{"formula": "SrAlSiH", "sg": "P3m1", "xc": "DFT-HSE06", "formation enthalpy [eV/atom]": -0.49}
{"formula": "Ba₅Zr₂O₉", "sg": "P2/c", "case": "temperature: 300", "xc": "Boltzmann equation in PBEsol", "average lattice thermal conductivity at 300 K from the Boltzmann transport equation (PBEsol) [W/mK]": 1.36, "lowest directional κ_L at 300 K from the PBEsol phonon Boltzmann transport equation [W/mK]": 1.13, "ratio of κ_ph in the most conductive direction to that in the least conductive (300 K, Boltzmann equation, PBEsol)": 1.49, "mean frequency-normalised phonon broadening at 300 K from Boltzmann transport with the PBEsol functional [%]": 7.1, "ratio of off-diagonal to total phonon thermal conductivity at 300 K in a PBEsol BTE calculation [%]": 36}
{"formula": "CaMgCu₂As₂", "sg": "Pnnm", "xc": "DFT-r2SCAN", "elastic shear modulus [GPa]": 35, "modulus of elasticity in tension [GPa]": 90.4}
{"formula": "YTh₂S", "sg": "R3m", "xc": "DFT-r2SCAN", "net spin moment [Bohr magnetons per atom]": 0.00}
{"formula": "Cr₂Se₂IBr", "sg": "Ama2", "xc": "r²SCAN+rVV10", "density ρ [g cm⁻³]": 5.28, "cohesive energy E_c [eV/atom]": 3.46}
{"formula": "Mg₂Zn₂Nb₂O₉", "sg": "P3̄c1", "xc": "DFT-HSE06", "calculated E_g [eV]": 4.46}
{"formula": "ordered GeI₀.₅Cl₁.₅", "sg": "Pm", "xc": "DFT-r2SCAN", "calculated E_g [eV]": 1.13}
{"formula": "YNbB4", "sg": "P6/mmm", "xc": "DFT-PBEsol", "line resistivity at 8 nm linewidth and 300 K (square cross-section) [μΩ cm]": 21.1}
{"formula": "Sr₃GeS₄", "sg": "Cm", "xc": "DFT-HSE06", "calculated smallest direct gap [eV]": 2.74}
{"formula": "AgInTe", "sg": "Pnma", "xc": "DFT-r2SCAN", "cell volume per atom [Å³ per atom]": 27.8}
{"formula": "ThIr2BeB", "sg": "I4mm", "case": "element: Ir", "xc": "PBEsol, harmonic", "one-dimensional root mean square displacement of iridium atoms at 298 K (PBEsol) [Å]": 0.055}
{"formula": "Zn₃GeP₂S₂", "sg": "Pmc2₁", "xc": "DFT-HSE06", "calculated E_g [eV]": 1.49}
{"formula": "MgPtP", "sg": "F4̄3m", "xc": "DFT-r2SCAN", "solar-weighted absorptance of a planar surface [%]": 43, "−ε_1/ε_2 at 532 nm": 0.00, "reflectivity at 532 nm [%]": 26, "daylight transmittance at a film thickness of 10 nm [%]": 62, "polarization contrast in reflectance at 532 nm [points]": 0}
{"formula": "AcPd₃", "sg": "Pm3̄m", "xc": "phonons alone in r²SCAN, at 300 K", "electronic mean free path ℓ at T = 300 K calculated with r²SCAN [nm]": 30.0}
{"formula": "LiGeBr3", "sg": "R3c", "xc": "r²SCAN+rVV10", "conduction-band density of states effective mass [m₀]": 4.68, "lightest principal electron mass [m₀]": 0.82, "electron effective mass in the heaviest direction [m₀]": 1.08, "energy of the next band above the CBM at the same k-point, relative to the CBM [eV]": 0.46, "valence-band DOS effective mass [m₀]": 0.73, "m_h* along the lightest direction [m₀]": 0.74}
{"formula": "LuBr3", "sg": "P63/mmc", "xc": "HSE06+D3", "formation enthalpy [eV/atom]": -1.91}
{"formula": "RbMgBO₃", "sg": "P2₁3", "xc": "DFT-HSE06", "calculated E_g [eV]": 6.14}
{"formula": "Ta2VO6", "sg": "P42/mnm", "xc": "DFT-r2SCAN", "largest site-resolved magnetic moment [Bohr magnetons]": 2.06, "μ_0M_s [T]": 0.00, "E(lowest non-FM order) − E(FM) [meV per magnetic atom]": -16}
{"formula": "NaLiTe₂O₆", "sg": "R3", "xc": "r²SCAN, static, by perturbation theory", "powder-averaged static SHG coefficient [pm/V]": 31.32, "largest static nonlinear optical coefficient d for parallel polarisations [pm/V]": 41.58}
{"formula": "Na₂GeSeCl₂", "sg": "Pmn2₁", "xc": "DFT-HSE06", "calculated smallest direct gap [eV]": 1.19}
{"formula": "Ba₂Zn₃Se", "sg": "R3̄m", "xc": "r²SCAN+rVV10", "cell volume per atom [Å³ per atom]": 30.5}
{"formula": "Pb₂OSe", "sg": "P4/nmm", "xc": "r²SCAN+rVV10", "density ρ [g cm⁻³]": 8.34, "cohesive energy E_c [eV/atom]": 3.81}
{"formula": "Ru₂VGa", "sg": "Cmcm", "xc": "DFT-r2SCAN", "cell volume per atom [Å³ per atom]": 13.3}
{"formula": "Hg₃GeSeS₄", "sg": "P1", "xc": "DFT-r2SCAN", "formation enthalpy [eV/atom]": -0.28}